GGA-PBE predicts that InAlGaN3 (Cm) has a density of 5.527 g/cm³, a mean distance to the nearest neighbour of 1.962 Å, a lattice constant a of 12.12 Å, a lattice constant b of 3.293 Å, a lattice constant c of 7.905 Å and a β of the conventional cell of 105.1 °. r²SCAN gives CdHg5S6 (P31m, No. 157) a density of 6.974 g/cm³, a mean distance to the nearest neighbour of 2.556 Å, a lattice constant a of 7.255 Å, a lattice constant c of 6.830 Å, a mean distance from Cd to its 4 nearest neighbours of 2.547 Å and a mean distance from Hg to its 4 nearest neighbours of 2.567 Å. GGA-PBE predicts that CdSiO3 (R32) has a density of 5.923 g/cm³, a mean distance to the nearest neighbour of 1.913 Å, a lattice constant a of 5.297 Å, a lattice constant c of 13.05 Å and a mean distance from Si to its 6 nearest neighbours of 1.855 Å. Experimentally, CdSiO3 (P21/c) has a density of 4.928 g/cm³. GGA-PBE predicts that Al3In3P5As (P1) has a density of 3.799 g/cm³, a mean distance to the nearest neighbour of 2.433 Å, a lattice constant a of 7.031 Å, a lattice constant b of 7.031 Å, a lattice constant c of 7.809 Å and a mean distance from In to its 4 nearest neighbours of 2.578 Å.